DFT results

## ferroelectric orthorhombic HfO2, defect pair of fluorine on the oxygen site and fluorine on the oxygen site, charge -1, spin 1/2, on the O site with 3 Hf at a mean 2.10 Å and the O site with 4 Hf at a mean 2.18 Å, about C1 symmetry, nucleus: F with 3 Hf at 2.19 to 2.35 Å, 1 F at 2.24 Å and 3 O at 2.40 to 2.47 Å, part of the defect, 5.13 Å from the atom with the most spin
HSE06 hybrid DFT results
remark: this charge is never the stable one; the electron may be partly the host's own; in a test radical the isotropic part was over 25% off the all-electron value
isotropic ¹⁹F hyperfine coupling a: -0.55 MHz
axial ¹⁹F hyperfine coupling b (A∥ = a + 2b): -0.75 MHz